With DFT-r2SCAN, we obtain for a Si dangling bond (backed by three C) with added F near the interface of nitrided SiO2 on the polar faces of 4H-SiC (0.7 Å into the 4H-SiC from interface 1, the Si face, (0001), of 4H-SiC against nitrided SiO2) (remark: one site in one model; the site was built around H, so may be tight; a lower structure may be missing; not checked against measurements) a binding energy (positive if bound) relative to interstitial F 7.3 Å into the 4H-SiC (Fermi level at the VBM of 4H-SiC) of 5.54 eV, a binding energy (positive if bound) relative to interstitial F 7.3 Å into the 4H-SiC (Fermi level at mid-gap of 4H-SiC) of 6.55 eV and a binding energy (positive if bound) relative to interstitial F 7.3 Å into the 4H-SiC (Fermi level at the CBM of 4H-SiC) of 5.09 eV.